DFT results

crystal & symmetry & case & method & remark & result \\
\hline
Y2RuSi2 & P4/mbm, No. 127 & - & PET-OMAD-S (machine-learned potential) & - & elastic tensor component C11 -2857 GPa; elastic tensor component C12 3150 GPa; elastic tensor component C13 79.46 GPa; elastic tensor component C33 185.8 GPa; elastic tensor component C44 82.41 GPa \\
Pt3GeSi2 & Cm, No. 8 & - & PBEsol & doubtful: it relaxed to a cell whose proportions differ from the given one's by over 8%; without LO-TO splitting & ω_max(Γ) 344 cm⁻¹ \\
Ni3NCl2I & Pm, No. 6 & - & PBEsol & without LO-TO splitting & ω_max(Γ) 750 cm⁻¹ \\
Li2AlInSe4 & I-4, No. 82 & - & SOGGA11 & doubtful: it includes the strain energy of another functional's geometry & ΔEf -0.92 eV atom⁻¹ \\
HgAlSI & P3m1, No. 156 & - & SOGGA & - & atomic volume 28.0 Å3/atom \\
YCuSnS3 & Ama2, No. 40 & - & r²SCANh+SOC & - & calculated Eg^dir 2.427 eV \\
VS (vanadium monosulfide) & P-6m2, No. 187 & - & HSE12 & - & average DOS within approximately ±0.2 eV of the Fermi level 0.409 states/eV per atom; avg. Fermi velocity vF 7.371 10⁵ m/s \\
NiMoF6 & R-3 & - & MACE-MPA-0 (machine-learned potential) & - & atomic volume 14.3 Å3/atom \\
BeCd2Te3 & P3m1, No. 156 & - & LDA (VWN) & - & calculated Eg^dir 0.826 eV \\
Co2Al2SnSi & Imma & - & r2SCAN & - & wavenumber of the lowest-lying optical phonon at the Brillouin zone centre (negative if imaginary) 107.4 cm⁻¹ \\
HfZr2TiO8 & P-42m, No. 111 & - & r²SCAN+D3(BJ)-ATM & - & mean high-frequency relative permittivity 5.241; directionally averaged long-wavelength refractive index 2.289; signed birefringence (nε − nω) -0.005 \\
AlGa2N3 & Imm2 & - & PBEsol & without LO-TO splitting & ω_max(Γ) 700 cm⁻¹ \\
Zr2TiSSe5 & Cm, No. 8 & external pressure of 2 GPa & BEEF-vdW & - & atomic volume 23.6 Å3/atom \\
Pt3Pd5 & R-3m, No. 166 & constrained to the Pt3Ag5 lattice & PBEsol & - & room-temperature resistivity 14.6 μΩ-cm \\
NiAlGe & F-43m, No. 216 & external pressure of 16 GPa & r²SCAN+SOC & - & average DOS within approximately ±0.2 eV of the Fermi level 0.304 states/eV per atom; avg. Fermi velocity vF 9.558 10⁵ m/s \\
HfPt2SSe5 & P3m1, No. 156 & constrained to the TiPt2SSe5 lattice & rVV10 & without LO-TO splitting & ω_max(Γ) 303 cm⁻¹ \\